Calculated properties

r2SCAN gives GeSi₂N₄ (Imma) (biaxial ε∥ = +1.6%, (001) plane) a ΔE vs. the undeformed cell of 7.583 meV atom⁻¹ and a half-trace of the in-plane stress tensor (compression negative) of 8.394 GPa.
PBE predicts that GaBiO4 (P3121) (+3% biaxial strain in the (0001) plane) has a ΔE vs. the undeformed cell of 2.237 meV atom⁻¹ and a half-trace of the in-plane stress tensor (compression negative) of 0.925 GPa.